Computed values

MACE-MPA-0 (machine-learned potential) gives W incorporated on the Mo sublattice in Mo<sub>6</sub>GaSi (No. 200) (on 1 of 24 sublattice sites) a substitution energy E<sub>sub</sub> of 0.29 eV.

DFT (PBEsol) predicts that Mg<sub>2</sub>Ir<sub>3</sub>Zn<sub>6</sub> (No. 12) has an atomic volume of 14.1 Å³ per atom.

HISS gives the (11-20) surface plane of MgCdZnSe<sub>3</sub> (No. 156) (thickness t = 10.4 Å) a calculated band-gap energy of 3.09 eV.

hybrid DFT (HSE06) gives Cl substituting for O (4-fold site) in Ca5Ir3O12 (P-62m) (1 in 24) a substitution energy E<sub>sub</sub> of 0.80 eV.